Calculated properties

- GaPSe2S2 (space group #1): r2SCAN+rVV10 and r2SCAN position of the strongest Raman peak 212 cm⁻¹, percentage of the total Raman spectral area in the strongest line 23, Raman scattering efficiency S of the strongest mode 1600 ×10⁻⁹ per cm per sr, combined scattering efficiency of all Raman-active modes 6900 ×10⁻⁹ per cm per sr, average high-frequency dielectric constant ε_∞ 6.01
- Zr6N (zirconium nitride) (space group #162): DFT-r2SCAN electron–phonon mass-enhancement parameter λ 0.59, relative contribution of the three lowest phonon branches to λ 19 %, superconducting transition temperature 2.7 K, anisotropic T_c 3.4 K, superconducting transition temperature from the McMillan formula 3.0 K, Allen–Dynes T_c 3.1 K
- BaAg2MnV2O8 (space group #147): r2SCAN+U (remark: without LO-TO splitting) highest Γ-point phonon frequency 879 cm⁻¹
- Cs2In3 intermetallic (space group #139), n-type carriers: HSE06 + spin-orbit coupling thermoelectric power at room temperature and a carrier density of 1e+18 cm⁻³ -305 μV K⁻¹, thermoelectric power at room temperature and a carrier density of 1e+19 cm⁻³ -177 μV K⁻¹, thermoelectric power at room temperature and a carrier density of 1e+20 cm⁻³ -48 μV K⁻¹, thermoelectric power at room temperature and a carrier density of 1e+21 cm⁻³ -26 μV K⁻¹
- Ti2InN (space group P63/mmc), at 600 K: DFT-r2SCAN third-order force as a percentage of the second-order force for classical thermal displacements 20, four-phonon percentage of the total scattering rate of heat-carrying phonons 11, coherences' conductivity κ_C as a percentage of total lattice thermal conductivity 1
- TlInS2 (space group R-3m), holes: HSE06 + spin-orbit coupling thermoelectric power at room temperature and a carrier density of 1e+18 cm⁻³ 461 μV K⁻¹, thermoelectric power at room temperature and a carrier density of 1e+19 cm⁻³ 265 μV K⁻¹, thermoelectric power at room temperature and a carrier density of 1e+20 cm⁻³ 93 μV K⁻¹, thermoelectric power at room temperature and a carrier density of 1e+21 cm⁻³ 22 μV K⁻¹
- magnesium arsenate (space group #14): DFT-r2SCAN ω_max 951 cm⁻¹, highest longitudinal-optic mode frequency at the Brillouin zone centre 951 cm⁻¹, phonon band centre 424 cm⁻¹, Debye temp. (from avg. phonon frequency) 813 K, largest phonon band gap 179 cm⁻¹, zero-point energy 78.8 meV per atom
- tetragonal ammonium dihydrogen phosphate: DFT-r2SCAN (remark: has imaginary modes) high-frequency relative permittivity 2.32, optical index n 1.52, optical anisotropy Δn 0.071, optical reflectivity at photon energies below E_g 0.043, electronic polarizability 7.56 Å³ per formula unit, largest ω_LO among the polar modes 3343 cm⁻¹ [expt.: refractive index = 1.48 (at 546 nm), size of the birefringence = 0.0454 (single crystal, at 589 nm, negative uniaxial)]
- V4MoS8 (vanadium molybdenum sulfide) (space group #194): DFT-r2SCAN mean on-site force constant Φ_ii of V 263 N/m, mean on-site force constant Φ_ii of Mo 191 N/m, mean on-site force constant Φ_ii of S 180 N/m
- DyVO4 (space group I41/a), at 300 K: DFT-r2SCAN third-order force as a percentage of the second-order force for classical thermal displacements 14, four-phonon percentage of the total scattering rate of heat-carrying phonons 3, coherences' conductivity κ_C as a percentage of total lattice thermal conductivity 5
- Gd3MgAlS7 (gadolinium magnesium aluminum sulfide) (space group #173): DFT-r2SCAN gadolinium phonon band centre 99 cm⁻¹, magnesium phonon band centre 263 cm⁻¹, aluminum phonon band centre 338 cm⁻¹, sulfur phonon band centre 240 cm⁻¹
- CsAgSe4 (cesium silver selenide) (space group #19): DFT-r2SCAN fixed-lattice dE_VBM/dT at room temperature 0.32 meV/K, zero-point renormalization of the valence band maximum at fixed lattice parameters 33 meV, electron–phonon renormalisation of the valence band maximum at room temperature with fixed lattice parameters 112 meV
- BaVMoO6 (barium vanadium molybdenum oxide) (space group #5): r2SCAN+U (remark: has imaginary modes; without LO-TO splitting) highest Γ-point phonon frequency 769 cm⁻¹
- Y3MgIn2 intermetallic (space group #65): DFT-r2SCAN unscreened plasma frequency 3.0 eV, v_F,rms 0.41 ×10⁶ m/s, Allen–Dynes logarithmically averaged phonon energy 12 meV, α²F(ω)/ω-weighted RMS phonon energy 15 meV, λ⟨(ħω)²⟩ 47 meV², λ-weighted median phonon energy 12 meV
- In2AlVO6 (indium aluminum vanadium oxide) (space group #146), 300 K: r2SCAN+U phonon thermal conductivity along the a axis 8.4 W/(m·K), lattice thermal conductivity along [010] 8.4 W/(m·K), c-axis phonon thermal conductivity k_ph 9.1 W/(m·K)
- Sr2FeCrAsO3 (space group #129): DFT-r2SCAN formation energy per atom -2.15 eV/atom
- HoAgTe2 (holmium silver telluride) (space group #113): r2SCAN and r2SCAN+rVV10 (remark: signs depend on the cell's orientation) linear electrooptic coefficient r41 (electronic only) 0.13 pm/V, linear electrooptic coefficient r63 (electronic only) 0.12 pm/V
- Cs2PdF6 (cesium palladium fluoride) (space group #225): DFT-r2SCAN specific isochoric heat capacity c_v at T = 298 K 0.397 J g⁻¹ K⁻¹
- SrGe2O5 (space group #15), holes: HSE06 + spin-orbit coupling thermoelectric power at 600 K and a carrier density of 1e+18 cm⁻³ 781 μV K⁻¹, thermoelectric power at 600 K and a carrier density of 1e+19 cm⁻³ 582 μV K⁻¹, thermoelectric power at 600 K and a carrier density of 1e+20 cm⁻³ 384 μV K⁻¹, thermoelectric power at 600 K and a carrier density of 1e+21 cm⁻³ 187 μV K⁻¹
- MoO3 (space group Cmcm), O 1s core level, reference: IrO2, in space group 136: DFT-r2SCAN BE relative to the VBM 528.40 eV, BE shift -1.60 eV, initial-state core-level shift -2.38 eV, final-state relaxation component of ΔBE 0.78 eV
- CaTi(BO3)2 (space group R-3): DFT-r2SCAN static dielectric constant κ 14.4
- SrAg2F4 (strontium silver fluoride) (space group #12): DFT-r2SCAN (remark: has imaginary modes; without LO-TO splitting) highest Γ-point phonon frequency 366 cm⁻¹
- BaPd(PO4)2 (space group #148), 300 K: DFT-r2SCAN median mean free path of heat-carrying phonons 27 nm, median v_g of heat-carrying phonons 2.7 km s⁻¹, median lifetime of heat-carrying phonons 8.2 ps
- SrGeF6 (space group R-3), holes: r2SCAN + spin-orbit coupling (remark: The holes are so heavy that they may hop rather than move in bands, which the calculation assumes) thermoelectric power at 900 K and a carrier density of 1e+18 cm⁻³ 930 μV K⁻¹, thermoelectric power at 900 K and a carrier density of 1e+19 cm⁻³ 732 μV K⁻¹, thermoelectric power at 900 K and a carrier density of 1e+20 cm⁻³ 533 μV K⁻¹, thermoelectric power at 900 K and a carrier density of 1e+21 cm⁻³ 335 μV K⁻¹